DFT results

Within PBEsol, SrCa3AgPd3 [Pmm2] is found to have an electronic density of states near the Fermi level (within about 0.4 eV) of 0.366 states/eV per atom.

Al2W [No. 69] was studied in TM, where its electronic density of states near the Fermi level (within about 0.4 eV) equals 0.798 states/eV per atom.

In8P7As [Pmmm] was studied in OFR2, where its electronic density of states near the Fermi level (within about 0.4 eV) equals 0.468 states/eV per atom.

Tin replacing antimony (SnSb) in Hf3Sb [No. 1] (substitution level 1/8) was studied in HSE06, where its electronic density of states near the Fermi level (within about 0.4 eV) equals 0.474 states/eV per atom.

Within GFN1-xTB (tight binding), ordered Sn0.1Si0.4Ge0.5 [No. 160] is found to have an electronic density of states near the Fermi level (within about 0.4 eV) of 0.086 states/eV per atom.

Within PBEsol, NiMgH3 [No. 221] is found to have an electronic density of states near the Fermi level (within about 0.4 eV) of 0.123 states/eV per atom.

Within PBEsol, gold replacing palladium (AuPd) in PdIrHf4 [No. 124] (substitution level 1/4) is found to have an electronic density of states near the Fermi level (within about 0.4 eV) of 1.105 states/eV per atom.

Cr5Al8 [R3m] was studied in LDA, where its electronic density of states near the Fermi level (within about 0.4 eV) equals 0.935 states/eV per atom, its spin polarization ratio near the Fermi energy equals -4.54 % and its largest on-site spin moment equals 1.511 μB.

Within r2SCAN+SOC, a neutral silver antisite on the palladium site (AgPd) in ZnAgPd2 [No. 225] (supercell size: 32 atoms) is found to have an electronic density of states near the Fermi level (within about 0.4 eV) of 0.247 states/eV per atom.

Within HSE06, the neutral chromium vacancy (VCr) in CrTiC2 [No. 194] (supercell size: 32 atoms) is found to have an electronic density of states near the Fermi level (within about 0.4 eV) of 0.218 states/eV per atom.

TiVC [I41md] was studied in HSE06, where its electronic density of states near the Fermi level (within about 0.4 eV) equals 0.412 states/eV per atom.

Zn8Pd4La [No. 12] was studied in r2SCAN, where its electronic density of states near the Fermi level (within about 0.4 eV) equals 0.444 states/eV per atom.

Heusler MnCo2Si [Fm-3m] was studied in WC, where its electronic density of states near the Fermi level (within about 0.4 eV) equals 0.371 states/eV per atom, its spin polarization ratio near the Fermi energy equals 65.18 % and its largest on-site spin moment equals 2.843 μB. In experiments on it, the ordered moment is 3.6 μB (L21, for Mn).

The neutral copper vacancy (VCu) in CuAuBa2 [No. 26] (supercell size: 32 atoms) was studied in PBEsol, where its electronic density of states near the Fermi level (within about 0.4 eV) equals 0.692 states/eV per atom.

Within mBEEF, neutral boron in an interstitial position (B_{i}) in SnInNi6 [No. 187] (supercell size: 24 atoms) is found to have an electronic density of states near the Fermi level (within about 0.4 eV) of 0.721 states/eV per atom.

Within r2SCAN, ruthenium replacing iridium (RuIr) in Ni7Ir [No. 225] (substitution level 1/4) is found to have an electronic density of states near the Fermi level (within about 0.4 eV) of 1.174 states/eV per atom, a spin polarization ratio near the Fermi energy of -62.61 % and a largest on-site spin moment of 1.346 μB.

Within HSE06, indium replacing zinc (InZn) in Zn4Cu4Au [No. 139] (substitution level 1/12) is found to have an electronic density of states near the Fermi level (within about 0.4 eV) of 0.226 states/eV per atom.

Be substituting for Pd in PdIn [Pm-3m] (1 in 16) was studied in r2SCAN+SOC, where its electronic density of states near the Fermi level (within about 0.4 eV) equals 0.313 states/eV per atom.

Within HSE06, a neutral B vacancy (4-fold site) in IrB3 [P63/mmc] (32-atom cell) is found to have an electronic density of states near the Fermi level (within about 0.4 eV) of 0.328 states/eV per atom.

Within HSE06, Hg substituting for Al (site 5 of 5) in Ni2Al9 [P21/c] (1 in 36) is found to have an electronic density of states near the Fermi level (within about 0.4 eV) of 0.269 states/eV per atom.

Within r2SCAN, WReSn [I4/mmm] (remark: doubtful) is found to have an electronic density of states near the Fermi level (within about 0.4 eV) of 0.354 states/eV per atom.

Cd substituting for Zn in Mg5Ag2Zn [Pbam] (1 in 4) was studied in PBEsol, where its electronic density of states near the Fermi level (within about 0.4 eV) equals 0.298 states/eV per atom.

Within HSE06, zirconium replacing hafnium (ZrHf) in Hf6NO [No. 163] (dopant: Zr, 8.33%) is found to have an electronic density of states near the Fermi level (within about 0.4 eV) of 0.368 states/eV per atom.

Within HSE06, Ni2Co3Rh [No. 6] is found to have an electronic density of states near the Fermi level (within about 0.4 eV) of 0.347 states/eV per atom, a spin polarization ratio near the Fermi energy of -40.16 % and a largest on-site spin moment of 2.218 μB.